Relaxed structures from a DFT study of a free-standing (010) film of 6 cation layers cut from non-polar orthorhombic (Pbcn) Hf0.5Zr0.5O2; indexed on a 4.9 × 5.7 × 5.2 Å cell, Hf and Zr in alternate planes, with 1 H2O taken up on each face per 26 Å² cell

They can include metastable forms, forms that only their symmetry keeps from distorting, and reference structures, such as a clean host or a free molecule. Many lattices were held, and may come from another functional. Learned potentials proposed many of the starting structures, and made any amorphous part.

A film (4 H, 6 Hf, 26 O and 6 Zr atoms), relaxed in r2SCAN+rVV10:
42
Lattice="4.9491 0 0 0 5.2088 0 0 0 32.2" pbc="T T F"
H 0.848 1.861 7.01
O 1.085 2.812 7.006
H 2.071 2.842 7.107
O 1.091 0.231 8.148
O 3.554 2.48 8.095
Hf 0.011 3.831 8.714
Zr 2.429 1.272 9.283
O 3.579 4.836 9.771
O 1.251 2.918 9.921
O 3.581 2.242 10.944
O 1.354 0.344 10.984
Hf 2.492 3.912 11.464
Zr 0.019 1.347 12.153
O 3.839 4.852 12.638
O 1.156 3.015 12.692
O 1.114 0.411 13.811
O 3.838 2.274 13.794
Hf 0.001 3.95 14.287
Zr 2.472 1.354 15.008
O 1.339 3.036 15.507
O 3.601 4.866 15.495
O 1.359 0.417 16.645
O 3.584 2.277 16.652
Hf 2.472 3.955 17.126
Zr 0.001 1.344 17.852
O 1.128 3.033 18.335
O 3.818 4.86 18.351
O 1.129 0.401 19.471
O 3.85 2.261 19.51
Hf 0.013 3.945 19.978
Zr 2.491 1.309 20.684
O 1.344 2.975 21.159
O 3.592 4.826 21.196
O 1.267 0.311 22.255
O 3.572 2.242 22.387
Hf 2.431 3.88 22.843
Zr 0.012 1.231 23.461
O 1.123 2.849 23.998
O 3.554 5.052 24.045
H 2.082 0.212 25.075
O 1.099 0.187 25.194
H 0.867 4.444 25.156

A film (4 H, 6 Hf, 26 O and 6 Zr atoms), relaxed in r2SCAN+rVV10:
42
Lattice="4.9491 0 0 0 5.2088 0 0 0 32.5" pbc="T T F"
H 0.838 1.874 6.986
O 1.075 2.826 6.979
H 2.06 2.856 7.082
O 1.084 0.246 8.126
O 3.547 2.49 8.079
Hf 0.003 3.844 8.691
Zr 2.42 1.285 9.267
O 3.571 4.847 9.753
O 1.247 2.935 9.896
O 3.573 2.251 10.934
O 1.346 0.36 10.97
Hf 2.484 3.925 11.445
Zr 0.009 1.355 12.147
O 3.832 4.856 12.628
O 1.147 3.029 12.671
O 1.112 0.422 13.804
O 3.838 2.276 13.795
Hf 0.002 3.957 14.274
Zr 2.471 1.357 15.011
O 1.345 3.047 15.492
O 3.603 4.866 15.493
O 1.356 0.423 16.645
O 3.579 2.273 16.665
Hf 2.471 3.96 17.12
Zr 0.003 1.345 17.867
O 1.115 3.045 18.316
O 3.811 4.858 18.366
O 1.142 0.405 19.477
O 3.864 2.249 19.538
Hf 0.019 3.95 19.97
Zr 2.523 1.274 20.722
O 1.36 2.966 21.125
O 3.607 4.781 21.24
O 1.252 0.303 22.245
O 3.507 2.17 22.47
Hf 2.358 3.818 22.801
Zr 0.087 1.216 23.565
O 1.015 2.914 23.926
O 3.423 5.03 24.15
H 2.699 0.121 24.765
O 1.022 0.395 25.179
H 0.691 4.767 25.521
